O vacancy in a sandwich of amorphous ZrO2 between TiN(001) electrodes, 2.3 Å from the outermost electrode layer at interface 2, site with 1 Ti + 3 Zr nearest neighbours, areal density 8.6×10¹³ cm⁻²
functional: GGA-PBEsol
remark: one site in one model; the defect moves or rebonds away from this site; includes a wider rearrangement of the stack; not checked against measurements
defect formation energy, EF set by the metal electrode, μ from the total energy of the O2 molecule: 5.22 eV
energy change on transferring O from this site to an interstitial site within the gate metal (negative if favorable): 6.77 eV
oxygen scavenging energy of this site, with the O filling an existing N vacancy of the electrode (negative = favorable): 0.91 eV
segregation energy of this site's O to the nearer interface (negative = segregation favored): 1.01 eV

alpha-aluminium trifluoride, N_i, dopant-favourable growth limit, μ_N − μ_N(elemental) = -1.03 eV
functional: r2SCAN with HSE06 band edges
remark: a lower state may be missing; not checked against measurements
formation energy in the +2 charge state with the Fermi level at the valence band maximum: 2.61 eV
formation energy in the +1 charge state with the Fermi level at the valence band maximum: 3.61 eV
formation energy in the 0 charge state with the Fermi level at the valence band maximum: 6.58 eV
formation energy in the -1 charge state with the Fermi level at the valence band maximum: 13.63 eV
formation energy in the -2 charge state with the Fermi level at the valence band maximum: 22.53 eV
defect formation enthalpy with the Fermi energy at midgap: 6.58 eV

substitutional F at a site 4.6 Å below the Ru(10-10) surface
functional: r2SCAN+rVV10 on rescaled rev-vdW-DF2 geometries
remark: the same calculation in rev-vdW-DF2 missed its lab check on pure metals
formation energy of substitutional F on the Ru site relative to HF(g) − 1/2 H2(g) and Ru(s): 4.38 eV

gaseous W(C2Me2)(CO)4, name: (2-butyne)tetracarbonyltungsten
functional: PBE0-D3(BJ)//ωB97X-D3(BJ)
remark: not checked against measurements
vertical ionization potential: 7.59 eV
adiabatic ionization energy (AIE): 7.42 eV
EA_vert: 0.62 eV
adiabatic electron affinity Eea: 1.03 eV
anion vertical electron detachment energy (VEDE): 2.04 eV